First-principles data

crystal, symmetry, functional, net magnetic moment μ [μB/atom]
cesium cobalt sulfide Cs2Co3S4, Ibam, DFT-r2SCAN, 0.00